Calculated properties

amorphous InGaZnO4 surface with 6.9 OH groups per nm², band of the Al-O stretch of OH bonded to Al and Zn (mixed with the Al-O stretch of OH bonded to Al and In; one mode per cell) at the reacting site after the step O-AlCl2* + H2O → O-AlCl(OH)* + HCl (earlier: AlCl3 monomer binds at O-H and loses Cl as HCl), in-plane cell area of 1.2 nm²
functional: r2SCAN+rVV10
remark: one small patch, and a learned potential made the glass; noisy force constants; the product may have lower forms
Cartesian IFC between the bonded atoms in the bond direction: 13.4 eV/Å²
assigned motion's contribution to the vibrational band: 46 %

uncovered (111) face of iridium, band of the symmetric C-H stretch of CH3 bonded to C (the lower in wavenumber of 2 such; one mode per cell) at the reacting site after the step ZnEt2 → ZnEt* + Et*, in-plane cell area of 1.0 nm²
functional: r2SCAN+rVV10
remark: noisy force constants; the product may have lower forms
Cartesian IFC between the bonded atoms in the bond direction: 28.1 eV/Å²